Computed values

r²SCAN predicts that KNa2P3O9 (space group P-1) has an electron mass (at 17° from [110]) of 0.57 m_e and an electron mass (across that direction) of 0.51 m_e.